Calculated properties

Experimentally, Rh (Fm-3m) has a cohesive energy of 133 kcal/mol (300 K, heat of atomization). We ran DFT (PBEsol) on Rh [Fm-3m] and found that its cohesive energy is 6.67 eV/atom.
Measurements on Mg (hcp, P63/mmc) find a cohesive energy of 1.5 eV per atom (298 K). We ran r2SCAN+rVV10 on Mg [P63/mmc] and found that its cohesive energy is 1.82 eV/atom.
Experimentally, Ru (hexagonal, P63/mmc) has a cohesive energy of 6.74 eV per atom. When Ru [P63/mmc] is calculated with r2SCAN+rVV10, the cohesive energy is 6.67 eV/atom.
In the lab, W (Im-3m) shows a cohesive energy of 8.81 eV per atom (sublimation energy at 0 K). When W [Im-3m] is calculated with RPBE, the cohesive energy is 7.65 eV/atom.
When Cu (Fm-3m) is measured, the cohesive energy is 81.2 kcal/mol (at 0 K). We ran r2SCAN+rVV10 on Cu [Fm-3m] and found that its cohesive energy is 4.14 eV/atom.
Experimentally, Mo (Im-3m) has a cohesive energy of 158 kcal/mol (heat of atomisation). We ran r2SCAN+rVV10 on Mo [Im-3m] and found that its cohesive energy is 5.99 eV/atom.
Measurements on Zn (hcp, P63/mmc) find a cohesive energy of 1.35 eV per atom (0 K). We ran rev-vdW-DF2 on Zn [P63/mmc] and found that its cohesive energy is 1.10 eV/atom.
As measured, Ta (Im-3m) has a cohesive energy of 185 kcal/mol, or 8.02 eV per atom (298 K). We ran RPBE on Ta [Im-3m] and found that its cohesive energy is 7.48 eV/atom.